## Ca3Al2Ge2 (space group Immm)
HSE06+SOC results
undoped Seebeck coefficient with scattering by density of states (900 K): -7 μV/K

## rhombohedral AlLiK<sub>2</sub>H<sub>6</sub> (space group R-3m), Al<sub>i</sub> defect
r²SCAN with HSE06 band edges results
zero phonon line (hole capture at charge +1): 2.18 eV
relaxation energy (hole capture at charge +1): 1.10 eV
mean phonon energy (hole capture at charge +1): 117 meV
classical barrier to nonradiative capture (hole capture at charge +1): 0.26 eV
emission peak if radiative (hole capture at charge +1): 1.08 eV
emission width at 300 K (hole capture at charge +1): 0.86 eV

## orthorhombic Mn<sub>2</sub>CdPbF<sub>8</sub> (space group Cmmm)
r²SCAN+SOC results
magnetic anisotropy constant: 0.036 MJ/m³
magnetic anisotropy energy: 0.021 meV per magnetic atom

## rhombohedral Fe<sub>3</sub>CuLi<sub>3</sub>O<sub>8</sub> (space group R-3m)
HSE06 results
sizes of the largest moments within atomic spheres (Fe): 4.16 μB
sizes of the largest moments within atomic spheres (Cu): 0.47 μB
sizes of the largest moments within atomic spheres (O): 0.37 μB

## SrCaZnP2 (space group Cmc21)
r2SCAN results
hole polaron mass: 0.58 m_e

## Cu2ZnSiS4 (space group Pmn21), Mg on Cu's site
HSE06 results
transition level above valence band (+1/-1): 2.51 eV
transition level below conduction band (+1/-1): 0.16 eV

## rhombohedral Pu<sub>3</sub>Li<sub>4</sub>S<sub>8</sub> (space group R-3m)
r2SCAN results
magnetisation: 0.41 T

## monoclinic ScAu<sub>2</sub>NiO<sub>6</sub> (space group C2/c)
r²SCAN+U results
field gradient Vzz (Au): -13.8 ×10²¹ V/m²
field gradient's asymmetry (Au): 0.57

## monoclinic FeV<sub>4</sub>Ti (space group C2/m)
r²SCAN+SOC results
orbital moments (spins along b, Ti): -0.001 μB
orbital moments (spins along b, Fe): 0.035 μB
orbital moments (spins along [101], Ti): -0.002 μB
orbital moments (spins along [101], Fe): 0.035 μB

## trigonal CrAgNaBr<sub>6</sub> (space group P312)
r2SCAN results
Curie temperature: 76 K
mean field temperature: 85 K
Curie Weiss temperature: 85 K
magnon bandwidth: 26 meV

## tetragonal SnMgSb<sub>2</sub> (space group I-42d), Nb<sub>Sn</sub> defect
DD-RSH-CAM results
transition level above valence band (+1/0): 0.08 eV
transition level above valence band (0/-1): 0.65 eV
transition level below conduction band (0/-1): 0.47 eV

## tetragonal aurous iodide (AuI) (space group P4<sub>2</sub>/ncm), Mössbauer signal from 197Au nuclei
r²SCAN+rVV10 results
quadrupole splitting (Au): -2.86 mm/s
field gradient Vzz (Au): -26.5 ×10²¹ V/m²
field gradient's asymmetry (Au): 0.33

## monoclinic AgPtMg<sub>4</sub> (space group C2/m)
r2SCAN results
field gradient Vzz (Pt): -5.28 ×10²¹ V/m²
field gradient's asymmetry (Pt): 0.54

## tetragonal Pt<sub>12</sub>NiCo<sub>3</sub> (space group P4/mmm)
r²SCAN+SOC results
orbital moments (spins along c, Ni): 0.029 μB
orbital moments (spins along [110], Ni): 0.017 μB

## chalcopyrite ZnSnP2 (space group I-42d), Mn on Sn's site, in the growth that favours it most
r²SCAN with HSE06 band edges results
formation energy with Fermi level in mid gap: 1.10 eV

## orthorhombic AuSb<sub>2</sub>Se (space group Pmmm), Mössbauer signal from 197Au nuclei
r2SCAN results
quadrupole splitting (Au): 1.19 mm/s
field gradient Vzz (Au): 11.1 ×10²¹ V/m²
field gradient's asymmetry (Au): 0.23

## Tl3La2NpSe6 (space group C2/m)
r²SCAN+rVV10 shifted to the HSE06 gap results
refractive index at 589 nm (along a): 3.26

## rhombohedral perovskite lanthanum aluminium oxide, (Ca<sub>La</sub> + N<sub>O</sub>) complex
HSE06 results
remark: the host may rearrange around Ca_La–N_O(+1); the host may rearrange around Ca_La–N_O(0)
metastable transition level above valence band (+1/0): 1.86 eV
metastable transition level below conduction band (+1/0): 3.61 eV

## hexagonal Sn<sub>3</sub>Ir<sub>2</sub>Hf<sub>3</sub> (space group P-62m)
r2SCAN results
quadrupole coupling size (Ir): 243 MHz
highest NQR line (Ir): 121 MHz

## CdI<sub>2</sub>/Bi<sub>2</sub>Te<sub>2</sub>S heterobilayer
HSE06 with a spin-orbit shift results
calculated lower sheet's gap: 0.576 eV
calculated upper sheet's gap: 3.116 eV

## monoclinic CeHg₂I₈ (space group No. 12)
r²SCAN+rVV10 results
field gradient Vzz (Hg): -20.4 ×10²¹ V/m²
field gradient's asymmetry (Hg): 0.06
quadrupole coupling size (Hg): 191 MHz
highest NQR line (Hg): 95.4 MHz

## NaPO3NH3 (space group P63)
r2SCAN results
rms displacement at 298 K (N, c): 0.098 Å
rms displacement at 298 K (N, perpendicular to c): 0.097 Å
rms displacement at 298 K (H, c): 0.149 Å
rms displacement at 298 K (H, perpendicular to c): 0.150 Å

## trigonal AuNi<sub>8</sub>Zr<sub>3</sub> (space group P3m1), Mössbauer signal from 197Au nuclei
r2SCAN results
quadrupole splitting (Au): -0.21 mm/s
field gradient Vzz (Au): -2.02 ×10²¹ V/m²
field gradient's asymmetry (Au): 0.00

## rhombohedral Al<sub>6</sub>Ge<sub>5</sub> (space group R-3c), H<sub>i</sub> defect
HSE06 results
transition level above valence band (+1/-1): 0.54 eV
transition level below conduction band (+1/-1): 0.28 eV